Task: estimate the r2SCAN+U shifted to the HSE06 gap result for rhombohedral Zn2Fe3RhO8 (#166).
Answer: computed offset of the absorption onset above the band gap 0.02 eV, direct-transition absorption onset at α = 10 × 10⁴ cm⁻¹ 2.99 eV, direct-transition absorption coefficient α(589 nm) 0.00 per μm and ideal solar cell efficiency for a 0.5 μm thick absorber with direct absorption only 11.6 %

Task: estimate the r2SCAN+rVV10 shifted to the HSE06 gap result for orthorhombic K2CuP (#63).
Answer: computed offset of the absorption onset above the band gap 0.36 eV, direct-transition absorption onset at α = 10 × 10⁴ cm⁻¹ 2.59 eV, direct-transition absorption coefficient α(589 nm) 0.45 per μm and ideal solar cell efficiency for a 0.5 μm thick absorber with direct absorption only 16.5 %

Task: estimate the r2SCAN+rVV10 shifted to the HSE06 gap result for Rb2Y2Te3S (P3m1).
Answer: computed offset of the absorption onset above the band gap 0.97 eV, direct-transition absorption onset at α = 10 × 10⁴ cm⁻¹ 2.89 eV, direct-transition absorption coefficient α(589 nm) 0.00 per μm and ideal solar cell efficiency for a 0.5 μm thick absorber with direct absorption only 4.4 %

Q: What does r2SCAN+rVV10 shifted to the HSE06 gap give for monoclinic Cs2NaLi3Sb2 (#6)?
A: The computed offset of the absorption onset above the band gap is 0.47 eV, the direct-transition absorption onset at α = 10 × 10⁴ cm⁻¹ is 2.33 eV, the direct-transition absorption coefficient α(589 nm) is 5.4 per μm and the ideal solar cell efficiency for a 0.5 μm thick absorber with direct absorption only is 22.3 %.

Q: What does r2SCAN+rVV10 shifted to the HSE06 gap give for tetragonal Ca3CdSe4 (#123)?
A: The computed offset of the absorption onset above the band gap is 0.29 eV, the direct-transition absorption onset at α = 10 × 10⁴ cm⁻¹ is 3.39 eV, the direct-transition absorption coefficient α(589 nm) is 0.34 per μm and the ideal solar cell efficiency for a 0.5 μm thick absorber with direct absorption only is 16.0 %.

Task: estimate the r2SCAN+U shifted to the HSE06 gap result for monoclinic LiLa2MoO6 (#14).
Answer: computed offset of the absorption onset above the band gap 0.12 eV, direct-transition absorption onset at α = 10 × 10⁴ cm⁻¹ 3.83 eV, direct-transition absorption coefficient α(589 nm) 5.5 per μm and ideal solar cell efficiency for a 0.5 μm thick absorber with direct absorption only 14.4 %

Q: What does r2SCAN+rVV10 shifted to the HSE06 gap give for rhombohedral Tl2BaTe2 (#166)?
A: The computed offset of the absorption onset above the band gap is 0.67 eV, the direct-transition absorption onset at α = 10 × 10⁴ cm⁻¹ is 2.72 eV, the direct-transition absorption coefficient α(589 nm) is 0.00 per μm and the ideal solar cell efficiency for a 0.5 μm thick absorber with direct absorption only is 9.5 %.

Task: estimate the r2SCAN+U+rVV10 shifted to the HSE06 gap result for trigonal KCuFe2Cl8 (#147).
Answer: computed offset of the absorption onset above the band gap 0.01 eV, direct-transition absorption onset at α = 10 × 10⁴ cm⁻¹ 1.95 eV, direct-transition absorption coefficient α(589 nm) 30 per μm and ideal solar cell efficiency for a 0.5 μm thick absorber with direct absorption only 20.7 %

Q: What does r2SCAN+rVV10 shifted to the HSE06 gap give for orthorhombic Rb2LiGaBi2 (#72)?
A: The computed offset of the absorption onset above the band gap is 0.32 eV, the direct-transition absorption onset at α = 10 × 10⁴ cm⁻¹ is 1.44 eV, the direct-transition absorption coefficient α(589 nm) is 28 per μm and the ideal solar cell efficiency for a 0.5 μm thick absorber with direct absorption only is 20.9 %.

Task: estimate the r2SCAN shifted to the HSE06 gap result for enargite-type copper selenophosphate.
Answer: computed offset of the absorption onset above the band gap 0.07 eV, direct-transition absorption onset at α = 10 × 10⁴ cm⁻¹ 1.71 eV, direct-transition absorption coefficient α(589 nm) 13 per μm and ideal solar cell efficiency for a 0.5 μm thick absorber with direct absorption only 30.5 %

Q: What does r2SCAN+U shifted to the HSE06 gap give for triclinic K3Sr2WO6 (#2)?
A: The computed offset of the absorption onset above the band gap is 0.26 eV, the direct-transition absorption onset at α = 10 × 10⁴ cm⁻¹ is 4.37 eV, the direct-transition absorption coefficient α(589 nm) is 1.2 per μm and the ideal solar cell efficiency for a 0.5 μm thick absorber with direct absorption only is 12.7 %.

Q: What does r2SCAN shifted to the HSE06 gap give for tetragonal CaCoN (#131)?
A: The computed offset of the absorption onset above the band gap is 0.01 eV, the direct-transition absorption onset at α = 10 × 10⁴ cm⁻¹ is 1.03 eV, the direct-transition absorption coefficient α(589 nm) is 22 per μm and the ideal solar cell efficiency for a 0.5 μm thick absorber with direct absorption only is 24.3 %.

Q: What does r2SCAN+rVV10 shifted to the HSE06 gap give for tetragonal tin(II) sulfide (#87)?
A: The computed offset of the absorption onset above the band gap is 0.61 eV, the direct-transition absorption onset at α = 10 × 10⁴ cm⁻¹ is 2.37 eV, the direct-transition absorption coefficient α(589 nm) is 6.8 per μm and the ideal solar cell efficiency for a 0.5 μm thick absorber with direct absorption only is 14.9 %.

Task: estimate the r2SCAN+rVV10 shifted to the HSE06 gap result for triclinic AuSnPSe3 (#2).
Answer: computed offset of the absorption onset above the band gap 0.38 eV, direct-transition absorption onset at α = 10 × 10⁴ cm⁻¹ 1.90 eV, direct-transition absorption coefficient α(589 nm) 22 per μm and ideal solar cell efficiency for a 0.5 μm thick absorber with direct absorption only 21.5 %

Task: estimate the r2SCAN shifted to the HSE06 gap result for BaRhPuO6 (P-31c).
Answer: computed offset of the absorption onset above the band gap 0.10 eV, direct-transition absorption onset at α = 10 × 10⁴ cm⁻¹ 1.89 eV, direct-transition absorption coefficient α(589 nm) 16 per μm and ideal solar cell efficiency for a 0.5 μm thick absorber with direct absorption only 24.2 %

Q: What does r2SCAN shifted to the HSE06 gap give for orthorhombic Ag3TaS4 (#31)?
A: The computed offset of the absorption onset above the band gap is 0.39 eV, the direct-transition absorption onset at α = 10 × 10⁴ cm⁻¹ is 2.92 eV, the direct-transition absorption coefficient α(589 nm) is 0.00 per μm and the ideal solar cell efficiency for a 0.5 μm thick absorber with direct absorption only is 6.1 %.